First-principles data

Task: estimate the PET-OMat-S (machine-learned potential) result for hexagonal Ni6GaSi2 (P-62m, hexagonal).
Answer: Hill-averaged shear modulus G_H 74.64 GPa, Young's modulus E in the Hill approximation 197.6 GPa, elastic stiffness coefficient c11 307.1 GPa, elastic stiffness coefficient c12 152.9 GPa, elastic stiffness coefficient c13 146.9 GPa and elastic stiffness coefficient c33 209.1 GPa